{"compound": "Ba₄CaCuSi₈B₄O₂₈", "space_group": "Fmm2", "system": "(100) face", "method": "r2SCAN meta-GGA", "surface energy per unit area [J/m^2]": 1.05}
{"compound": "CoNi₈Sn₂S₂", "space_group": "I4̄m2", "method": "r2SCAN meta-GGA", "remark": "the magnetic order is undecided", "max. atomic moment [μ_B]": 1.66, "saturation magnetic polarisation J_s [T]": 0.00, "absolute spin polarisation at the Fermi level [%]": 0.00, "energy change from FM to the most stable non-FM ordering [meV per magnetic atom]": -1}
{"compound": "Rh₇Pt₅", "space_group": "C2/m", "system": "(201̄) face", "method": "r2SCAN meta-GGA", "surface energy per unit area [J/m^2]": 2.03}
{"compound": "Ir₂NbAl", "space_group": "P4/mmm", "system": "temperature: 1600", "method": "PET-MAD", "thermal expansion anisotropy (α_max − α_min along the cell axes) from 300 K to 1600 K in MD with a universal potential [10⁻⁶/K]": 3.4}
{"compound": "Zn₂Sb₂O₇", "space_group": "C2/c", "method": "the study of doping limits (r²SCAN, against HSE06's band edges)", "n-type dopability limit below the conduction-band minimum (CBM) [eV]": -0.51}
{"compound": "RbInTe2", "space_group": "I4/mcm", "system": "neutral Te vacancy", "method": "r²SCAN+rVV10 with the RPA's correction", "tellurium vacancy energy E_vac with the random-phase approximation (RPA) correction [eV]": 2.47}
{"compound": "Ti4MoN4", "space_group": "I4/m", "system": "(001) surface", "method": "RPBE", "E_ad of N using RPBE [eV]": -1.95}
{"compound": "Ti₅Nb₅Ge₆", "space_group": "Amm2", "system": "(100) face", "method": "r2SCAN meta-GGA", "E_ads(F) from r2SCAN [eV]": -2.538}
{"compound": "ScCoAl5", "space_group": "P4/mmm", "system": "elements: Al and Co", "method": "r2SCAN meta-GGA", "lowest Al–Co antisite pair formation energy [eV]": 2.75}
{"compound": "HfCoPt₂", "space_group": "P4/mmm", "method": "r2SCAN meta-GGA", "crystallographic density D_x [g/cc]": 17.21, "energy above the lowest-energy combination of other phases [meV per atom]": 22, "cohesive energy [eV/atom]": 6.47, "DOS at the Fermi level [per eV per atom]": 0.24}
{"compound": "Zr₃C₂", "space_group": "P3̄m1", "method": "r2SCAN meta-GGA", "volume [Å^3/atom]": 15.8}
{"compound": "V₃₆Rh₁₇SiC₁₈", "space_group": "P6̄m2", "method": "r2SCAN meta-GGA", "bulk modulus K [GPa]": 256}
{"compound": "Al₃₁Ge₁₆SbS₁₆", "space_group": "P2", "method": "an optimally tuned hybrid (PBE-based)", "tuned short-range exact-exchange mixing parameter [%]": 29.6, "position variance ⟨r²⟩ − ⟨r⟩² of the tuning Wannier function [Å²]": 3.87}
{"compound": "Nd₂TeSe", "space_group": "R3m", "method": "r²SCAN+rVV10", "G-modulus [GPa]": 39, "Young's modulus E [GPa]": 99}
{"compound": "magnesium telluride", "space_group": "F4̄3m", "method": "HSE06 with spin-orbit coupling where it matters, averaged at 300 K, over all directions", "HSE06 mean hole effective mass m_h* [m₀]": 0.93}
{"compound": "K₂P", "space_group": "R3̄m", "method": "r2SCAN meta-GGA", "total magnetic moment per atom [μB per atom]": 0.00}
{"compound": "Y₂ReAl₃", "space_group": "P6₃/mmc", "method": "r²SCAN+rVV10", "volume [Å^3/atom]": 19.4}
{"compound": "calcium tungstate", "space_group": "P2/c", "experiment": "CaWO4 (I41/a): bulk modulus = 78 GPa", "method": "r²SCAN+U", "bulk modulus K [GPa]": 88}
{"compound": "mercury tungstate", "space_group": "C2/c", "method": "HSE06 hybrid DFT", "calculated bandgap energy [eV]": 3.64}
{"compound": "PrRh₂Zn₄", "space_group": "P4₂/mnm", "method": "r2SCAN meta-GGA", "formation enthalpy [eV/atom]": -0.51}
{"compound": "HfGeS₃", "space_group": "Pnma", "method": "HSE06 hybrid DFT", "calculated E_g^dir [eV]": 1.71, "calculated SOC-corrected band gap [eV]": 1.69}
{"compound": "rubidium lead bromide", "space_group": "Pnma", "method": "r²SCAN+rVV10", "bulk modulus K [GPa]": 20}
{"compound": "NaIn₇Te₄Se₁₆", "space_group": "I4̄", "method": "HSE06 hybrid DFT", "calculated bandgap energy [eV]": 0.00}
{"compound": "schafarzikite-type MnSb₂O₄", "experiment": "density = 5.31 g/cm³ (Pb3O4 type, X-ray density)", "method": "r2SCAN meta-GGA", "crystallographic density D_x [g/cc]": 5.27, "energy above the lowest-energy combination of other phases [meV per atom]": 9, "cohesive energy [eV/atom]": 4.39}